{"compound": "ScGe (scandium monogermanide)", "space_group": "#15", "system": "Sn substitutional on Ge (Sn_Ge), 1-in-14 replacement", "method": "GGA-PBEsol", "average DOS within approximately ±0.4 eV of the Fermi level [states/eV per atom]": 0.516}
{"compound": "Ba2FeTaO6", "space_group": "P4/mmm", "system": "neutral O vacancy (next to 2 Fe), 30-atom cell", "method": "r²SCAN", "remark": "not the ground state", "average DOS within approximately ±0.4 eV of the Fermi level [states/eV per atom]": 0.165, "spin polarization near the Fermi level [%]": -79.54, "net spin magnetic moment per cell [μ_B]": 13.12, "largest atomic spin magnetic moment [μ_B]": 3.835}
{"compound": "Mo2RhAl", "space_group": "#123", "method": "r2SCAN+rVV10", "average DOS within approximately ±0.4 eV of the Fermi level [states/eV per atom]": 0.652}
{"compound": "Zr4Ti2BSb2", "space_group": "Amm2", "method": "TM", "average DOS within approximately ±0.4 eV of the Fermi level [states/eV per atom]": 0.533}
{"compound": "ordered In0.25Ga0.75Se", "space_group": "#221", "method": "optB88-vdW", "average DOS within approximately ±0.4 eV of the Fermi level [states/eV per atom]": 0.406, "largest normal-mode wavenumber at the simulation cell's Brillouin-zone center [cm-1]": 161.2}
{"compound": "FePt9Ga2", "space_group": "#123", "system": "In substitutional on Ga (In_Ga), 1-in-8 replacement", "method": "r²SCAN", "remark": "not the ground state", "average DOS within approximately ±0.4 eV of the Fermi level [states/eV per atom]": 0.599, "spin polarization near the Fermi level [%]": 5.10, "net spin magnetic moment per cell [μ_B]": 20.68, "largest atomic spin magnetic moment [μ_B]": 3.656}
{"compound": "Ta5Ga3", "space_group": "#140", "method": "HSE12s", "average DOS within approximately ±0.4 eV of the Fermi level [states/eV per atom]": 0.467}
{"compound": "NbAuAl2", "space_group": "#123", "system": "neutral vacancy on the Al sublattice (V_Al), simulation box of 32 atoms", "method": "HSE03", "average DOS within approximately ±0.4 eV of the Fermi level [states/eV per atom]": 0.339}
{"compound": "Sr4MnSnO8", "space_group": "#123", "system": "N substitutional on O (N_O) (next to 1 Sn), 1-in-16 replacement", "method": "r²SCAN", "remark": "not the ground state", "average DOS within approximately ±0.4 eV of the Fermi level [states/eV per atom]": 0.100, "net spin magnetic moment per cell [μ_B]": 5, "largest atomic spin magnetic moment [μ_B]": 2.708}
{"compound": "Co3Si", "space_group": "#194", "system": "Mo substitutional on Si (Mo_Si), 1-in-6 replacement", "method": "r²SCAN", "remark": "doubtful: a missing or small moment may come from starting with too little spin, or none", "average DOS within approximately ±0.4 eV of the Fermi level [states/eV per atom]": 1.066}
{"compound": "TiCu3Al2", "space_group": "#194", "system": "neutral Al-on-Cu antisite (Al_Cu) (11-fold site), simulation box of 48 atoms", "method": "HISS", "average DOS within approximately ±0.4 eV of the Fermi level [states/eV per atom]": 0.338}
{"compound": "La2Rh4AuAs3", "space_group": "#115", "system": "neutral La-on-Rh antisite (La_Rh) (site 2 of 3), simulation box of 30 atoms", "method": "HSE", "remark": "doubtful: the average over energy may be far from the value at the Fermi level itself, and can even change the other way", "average DOS within approximately ±0.4 eV of the Fermi level [states/eV per atom]": 0.359}